Within r2SCAN, the (110) surface of Co4PtGa5 (P4/m) is found to have a surface energy γ of 1.70 J/m^2.
Within r2SCAN+rVV10, the (101) facet of orthorhombic NaAlSb₄ (Pnma) is found to have a surface energy γ of 0.55 J/m^2.